DFT results

We ran HSE on trigonal RbCaSbCl6 (P312) and found that its formation energy from the elements is -1.7 eV atom⁻¹.
When orthorhombic Fe6OF11 (Amm2) is calculated with r²SCAN, the maximum atom-resolved spin moment is 4.020 Bohr magnetons.
We ran GGA-PBEsol on tetragonal Fe2Rh8Zn2SnPb3 (I4/mmm) (+0.8% uniaxial strain along [001]) and found that its calculated band-gap energy is 0.0 eV.
When trigonal MgHg4Zn3Te8 (P3m1) is calculated with revM06, the calculated minimum direct band gap is 2.310 eV.